First-principles data

OFR2 predicts that Cr3Te2Se2 (space group C2/m) (spins ferromagnetic) has a magnetization M of 1.43 μB/atom. rev-vdW-DF2+U+SOC gives a 2D sheet of americium(III) oxychloride (AmOCl) a magnetization M of 1.89 μB/atom. rSCAN predicts that B2 RhFe (space group Pm-3m) (same cell size and shape as RhGa) has a magnetization M of 2.19 μB/atom. In experiments on unstrained RhFe (CsCl-type, Pm-3m), the saturation moment per atom is 1.85 μB (polycrystal, 52.0 at.% Rh; high-temperature ferromagnetic phase, extrapolated to 0 K, magnetization). LDA gives Mn4SnSe8 (space group R-3m) (spin-polarized, FM) a magnetization M of 1.06 μB/atom. r2SCAN gives TiV3W8 (space group P-4m2) a magnetization M of 0.18 μB/atom. r2SCAN predicts that LaCo2Ga (space group P6_3/mmc) has a magnetization M of 0.77 μB/atom. HISS predicts that Ni2Cu3 (space group Immm) (+2% biaxial strain in the (100) plane) (remark: doubtful: the cells may be in different spin or electronic states, so their differences needn't come from the stated change) has a magnetization M of 0.38 μB/atom. r2SCAN predicts that Ti3VO8 (space group C222) has a magnetization M of 0.08 μB/atom. HSE06 predicts that TbPt4Au (space group F-43m) has a magnetization M of 1.01 μB/atom. LDA gives AgCo4 (space group I4/m) (+3% biaxial strain in the (001) plane) a magnetization M of 1.29 μB/atom. r2SCAN gives MnFe5CoGe (space group P2/m) a magnetization M of 2.19 μB/atom. PBE+U predicts that NaLuNi2F8 (space group I422) has a magnetization M of 0.33 μB/atom.